rock-salt lead(II) telluride, at p = 1.5 GPa; RPBE; calculated smallest valence-to-conduction band gap at the same k-point 0.861 eV [experiment: PbTe (rocksalt, Fm-3m) at ambient pressure: smallest direct gap = 0.32 eV (300 K)]
Sr2ZrTiO6 (P4/mbm, #127); GGA-PBE; ΔEf -3.21 eV/atom
GdHfMn4 (P63/mmc, #194); PBE+U; largest on-site spin moment 7.030 Bohr magnetons
TiSn3Te8 (R-3m); SevenNet-0 (machine-learned potential) (remark: without LO-TO splitting); highest phonon wavenumber at q = 0 (without LO–TO splitting) 161 cm-1